DFT results

formula	symmetry	case	theory	remark	result
potassium yttrium hafnium telluride (KYHf$_2$Te$_6$)	No. 38	-	GGA-PBEsol	-	volume per atom 35.0 A^3/atom
BiCu$_4$As$_3$S$_4$	No. 6	+1.6% biaxial strain in (001), no Poisson relaxation	GGA-PBEsol	doubtful: the average over energy may be far from the value at the Fermi level itself, and can even change the other way	density of states within about 0.4 eV of the Fermi energy 0.131 states/eV per atom
ordered Hf$_{0.5}$Ti$_{0.5}$S$_2$	No. 164	(0001) biaxial strain, ε = -2%	DFT-LDA	-	volume per atom 18.3 A^3/atom
manganese iron nickel boride (MnFe$_2$NiB$_2$)	No. 42	[100], [010] shear strain component = +3.6%	r²SCAN	-	magnetic moment 1.19 μB/atom
WMo2N3	P-3m1	-	optB88-vdW	-	calculated band gap 0.00 eV
scandium indium aluminum nitride (Sc$_4$In$_3$AlN$_8$)	No. 6	-	DFT-LDA	doubtful	effective mass of electrons 0.39 m_e
ordered Ge$_{0.5}$Sn$_{0.5}$O	No. 11	at a pressure of 9 GPa	PBE+D3(BJ)	-	volumetric mass density 6.758 g/cm^3; ⟨d$_{NN}$⟩ 2.020 Å; mean Ge-site bond distance (CN = 4) 2.035 Å
potassium palladium arsenide (K$_2$PdAs$_2$)	No. 63	-	PET-OMat-S (machine-learned potential)	-	formation energy from the elements -0.49 eV per atom
magnesium cadmium zinc sulfide (MgCdZn$_2$S$_4$)	No. 6	(001) biaxial strain, ε = +1.5%	HSE06@PBE	-	calculated minimum direct band gap 2.852 eV
Nb2Ge	P-3m1	-	DFT-LDA	-	formation energy from the elements -0.02 eV per atom
Ga$_4$TeSe$_2$S	No. 160	-	PET-MAD-S 1.6+D3(BJ) (machine-learned potential)	-	polycrystalline shear modulus in the Voigt-Reuss-Hill approximation 18.71 GPa; modulus of elasticity (Hill average) 46.66 GPa; elastic stiffness constant C$_{11}$ 94.75 GPa; elastic stiffness constant C$_{12}$ 24.04 GPa; elastic stiffness constant C$_{13}$ 11.53 GPa; elastic stiffness constant C$_{33}$ 32.78 GPa
Ga$_7$P$_4$As$_2$Sb	No. 160	+0.75% [0001] uniaxial strain	PET-OMAD-S+D3(BJ) (machine-learned potential)	-	energy difference ΔE with respect to the unstrained lattice 0.515 meV atom⁻¹; uniaxial normal stress (compression negative) 0.994 GPa